At the r2SCAN meta-GGA level, Mg on In's site next to interstitial H in zinc-blende InP in F-43m (charge 0, C3v symmetry) (remark: the cell may be too small) shows a length of the H–P bond at the defect center in a supercell of 64 lattice sites with single-k-point sampling of 1.410 Å, a length of the Mg–H bond at the defect center in a supercell of 64 lattice sites with single-k-point sampling of 2.050 Å and a net integrated spin magnetization of 0 μB.